Calculated properties

formula & symmetry & system & method & result \\
\hline
CeBS3 & Pna21 & at 600 K & r2SCAN & a-axis κph within one 100 nm crystallite 0.53 W m⁻¹ K⁻¹; grain-interior phonon thermal conductivity parallel to b at 100 nm grain size 0.62 W m⁻¹ K⁻¹; phonon thermal conductivity in the c direction inside one 100 nm grain 0.89 W m⁻¹ K⁻¹ \\
tetragonal ScAg2 & I4/mmm, No. 139 & - & r2SCAN & r.m.s. amplitude of thermal vibration of Sc along the c-axis at T = 298 K 0.083 angstrom; Sc RMS displacement ⊥ c at 298 K 0.087 angstrom; r.m.s. amplitude of thermal vibration of Ag along the c-axis at T = 298 K 0.085 angstrom; Ag RMS displacement ⊥ c at 298 K 0.104 angstrom \\
Zr2FePtSb2 & I-42d & - & r2SCAN & static relative permittivity 28.1 \\
Ba3Ca2Si2N6 & C2/c & at 600 K & r2SCAN & wavenumber below which vibrational modes carry 50% of the heat current 48 cm-1; wavenumber below which vibrational modes carry 90% of the heat current 256 cm-1 \\